Simulation summary

Formula	Space group	System	Theory	Remark	Result
Sm6O6TeS2	P-31m	-	rMS-RPBEl	-	magnetic moment per atom 2.0 μ_B/atom
Sn2GeSi3C2	Pm	-	HSE06	doubtful: it includes the strain energy of another functional's geometry	heat of formation 0.6 eV per atom
Bi4SiGeO10	Cm	-	GW (G0W0@HSE06)	-	calculated band gap Eg 4.3 eV
tetragonal tungsten trioxide	P4/nmm	iron substitutional on tungsten (FeW), with 12.5% iron	PBEsol	doubtful: the cell isn't fully relaxed	M_tot per cell 3.931 μB; largest atomic spin magnetic moment 1.801 μB
BaCaRh6Ge4	P6/mmm	-	LDA	-	atomic volume 17 Å3/atom
MgZrAl	P-62m	-	HSEsol	-	density of states within about 0.4 eV of the Fermi energy 0.435 states/eV per atom
ScAsS	P4/nmm	neutral sulfur vacancy (VS), 48-atom host supercell, chemical potentials taken from the elemental phases	r2SCAN+D3(BJ)	doubtful	E_form 4.0 eV
Ba2Pd3As3	Immm	-	r2SCAN	-	density of states within about 0.4 eV of the Fermi energy 0.334 states/eV per atom
MgAg2SiTe4	I-42m	-	PET-OMAD-S (machine-learned potential)	-	shear modulus (VRH average) 15.97 GPa; VRH Young's modulus 42.71 GPa; elastic stiffness c11 60.20 GPa; elastic stiffness c12 42.87 GPa; elastic stiffness c13 33.29 GPa; elastic stiffness c33 55.90 GPa
Nb4Mo3Fe	Pmmm	chromium substitutional on molybdenum (CrMo) (14-fold site), on 1 of 12 sublattice sites	PBEsol	-	density of states within about 0.4 eV of the Fermi energy 0.717 states/eV per atom; electron spin polarization in an energy window around EF 6.15 %; largest atomic spin magnetic moment 0.458 μB
Cs2ZnSi	Cmcm	cadmium substitutional on zinc (CdZn), on 1 of 8 sublattice sites	DD-RSH-CAM	-	calculated maximum gap around the Fermi energy 1.194 eV; calculated occupied-unoccupied gap 1.194 eV
Zn2Lu2AlGaSe2Te6	P1	-	GAM	-	mh* (harmonic average over directions) 0.974 m_e; E_mix (ref. ZnLuAlSeTe3 and ZnLuGaSeTe3, both P1) 0.017 meV/atom